Calculated properties

- ordered YTa0.5Nb0.5Pb (space group P-4m2): rev-vdW-DF2 density of states within about 0.2 eV of the Fermi level 0.981 states/eV per atom